{"compound": "Ge8Sn4SeSTe10", "space_group": "Cm", "method": "LDA", "remark": "doubtful: it includes the strain energy of another functional's geometry", "mixing energy relative to Ge₄Sn₂SeTe₅ and Ge₄Sn₂STe₅ in the P3m1 structure [meV atom⁻¹]": 0.531}